RPBE//rev-vdW-DF2 run on reaction Rh(MeCp)* → Rh* + (MeCp)* on Rh(211) (remark: this method puts whole depositions too far uphill) finished: Δ_rE for separately adsorbed species = 0.10 eV
harmonic transition-state theory on r²SCAN+rVV10//rev-vdW-DF2 run on dissociation of adsorbed CpH into adsorbed Cp and H on Al/Ir-terminated IrAl(110) (remark: the same calculation in rev-vdW-DF2 missed its lab check on barriers) finished: 200 °C forward rate constant, log10(k/s⁻¹) = 3.4, 300 °C forward rate constant, log10(k/s⁻¹) = 5.1, 400 °C forward rate constant, log10(k/s⁻¹) = 6.4, log₁₀(k_−1/s⁻¹), reverse step, per site with θ = 1 for each reacting adsorbate, T = 300 °C = 4.9, log10 of the fraction of gas-phase collisions with the surface that lead to reaction at 300 °C = 0.0